DFT results

Within r2SCAN + spin-orbit coupling, Ti6Co5Rh [Immm] is found to have a magnetocrystalline anisotropy K of 0.0094 MJ/m³ and a MAE of 0.0019 meV per magnetic atom. Within HSE06 + spin-orbit coupling, holes in M-type LuTaO4 [C2/c] is found to have a maximum PF/τ at 300 K of 8.5 ×10¹⁰ W/(m K² s), a maximum PF/τ at 600 K of 22 ×10¹⁰ W/(m K² s) and a maximum PF/τ at 900 K of 31 ×10¹⁰ W/(m K² s). La2CoPd [Amm2] was studied in r2SCAN, where its mean spins by Hirshfeld partitioning (Co) equals 1.27 μB. Within HSE06 + spin-orbit coupling, Bi2Ge3Te6 [R-3m] is found to have a Seebeck coefficient S of the undoped material at 600 K of 156 uV/K and a Seebeck coefficient S of the undoped material at 900 K of 114 uV/K. Within r2SCAN, Ti2ON [P4/mmm] is found to have a modulus of hydrostatic compression of 221 GPa. The 193Ir Mössbauer spectrum of Sr3Ir4Zn4 [I-43m] was studied in r2SCAN, where its ΔEQ(Ir) equals -3.71 mm/s, its electric field gradient Vzz at Ir equals -24.0 ×10²¹ V/m² and its electric field gradient asymmetry η at the iridium nucleus equals 0.00. Rb3CaCe3S8 [R-3m] was studied in r2SCAN+rVV10, where its mean Bader charge on rubidium atoms equals 0.82 e, its mean Bader charge on calcium atoms equals 1.51 e, its mean Bader charge on cerium atoms equals 1.97 e and its mean Bader charge on sulfur atoms equals -1.23 e. Within r2SCAN, the 197Au Mössbauer spectrum of Ca4AuBi [P21/m] is found to have a ΔEQ(Au) of -2.53 mm/s, an electric field gradient Vzz at Au of -23.2 ×10²¹ V/m² and an electric field gradient asymmetry η at the gold nucleus of 0.38. Electrons in Ba3Si4 [P42/mnm] was studied in HSE06 + spin-orbit coupling, where its max. power factor/τ (Seebeck magnitude ≥ 100 μV/K, T = 600 K) equals 25 ×10¹⁰ W/(m K² s). La4Ir3 [I-43d] was studied in r2SCAN, where its electric field gradient Vzz at Ir equals -23.6 ×10²¹ V/m² and its electric field gradient asymmetry η at the iridium nucleus equals 0.00. A native O interstitial (O_{i}) in Cd2OSe [I-42d] was studied in r2SCAN with HSE06 band edges, where its trap level Et − Ev (2+/+) equals 0.10 eV. Within r2SCAN with HSE06 band edges, a native Mg interstitial (Mg_{i}) in MgBeS2 [I-42d] (remark: further charges may be stable) is found to have a N_unpaired (q = 0) of 0.00. a TiN(001)/SiO2(111) (α-cristobalite structure) stack was studied in r2SCAN+rVV10 (remark: this method failed a lab check: a work of adhesion's change between two substrates), where its W_sep equals 0.82 J m⁻², its effective work of adhesion min(W_sep, 2γ_metal) equals 0.82 J m⁻² and its contact angle θ equals 123 deg. Within r2SCAN + spin-orbit coupling, Ta2Fe6B [I4/mmm] is found to have a magnetocrystalline anisotropy K of -0.91 MJ/m³ and a MAE of -0.10 meV per magnetic atom. Within HSE06 + spin-orbit coupling, holes in HgInPSe [R3m] is found to have a S at carrier concentration 1e+18 cm⁻³ and T = 600 K of 545 uV/K, a S at carrier concentration 1e+19 cm⁻³ and T = 600 K of 361 uV/K, a S at carrier concentration 1e+20 cm⁻³ and T = 600 K of 194 uV/K and a S at carrier concentration 1e+21 cm⁻³ and T = 600 K of 80 uV/K. Within r2SCAN+rVV10 with HSE06 band edges, Fm-3m PbSe(111) on P63mc ZnS(10-10) [4H polytype] (remark: this method missed its lab check) is found to have a conduction band offset ΔEc (positive if lower in the substrate) of -1.52 eV. Cu on Nb's site in CuNbO3 [P21/c] (in the growth that favours it most) was studied in r2SCAN with HSE06 band edges (remark: further charges may be stable), where its formation energy in the -2 charge state with the Fermi level at the valence band maximum equals 2.21 eV, its formation energy in the -3 charge state with the Fermi level at the valence band maximum equals 3.37 eV and its formation energy in the -4 charge state with the Fermi level at the valence band maximum equals 4.74 eV. Within r2SCAN, LaRuSbO6 [P312] is found to have a magnetization M of 0.00 Bohr magnetons per atom. Within r2SCAN + spin-orbit coupling, FeAu3O6 [C2/m] is found to have an orbital magnetic moment of iron with spins along [203] of 0.034 μ_B and a m_orb(Fe) for M ∥ b of 0.031 μ_B. Within r2SCAN with HSE06 band edges, V on La's site in LaVO4 [P21/c] is found to have a trap level Et − Ev (0/-) of 3.52 eV, a trap depth Ec − Et (0/-) of 1.63 eV, a trap level Et − Ev (-/2-) of 5.00 eV and a trap depth Ec − Et (-/2-) of 0.15 eV. Ti2AuIn [Pmmn] was studied in r2SCAN, where its magnitude of CQ(Au) equals 110 MHz and its maximum gold nuclear quadrupole resonance (NQR) frequency equals 61.3 MHz. Within r2SCAN+rVV10, Ir(111) on B-ended ZrB2(0001) (aluminium diboride structure) (remark: this method failed its lab check) is found to have a contact angle θ of 42 deg. Cl at the O position (ClO) in ordered Zr0.75Ti0.25O2 [I-42m] (8i, frac. coords. 0.22 0.22 0.41, growth conditions minimizing the defect's E_form) was studied in r2SCAN with HSE06 band edges (remark: further charges may be stable), where its formation energy with the Fermi level at midgap equals 0.72 eV. Within r2SCAN+rVV10, the 197Au Mössbauer spectrum of Cs6Au2HCl3 [C2/m] is found to have a ΔEQ(Au) of -0.03 mm/s, an electric field gradient Vzz at Au of -0.29 ×10²¹ V/m² and an electric field gradient asymmetry η at the gold nucleus of 0.45.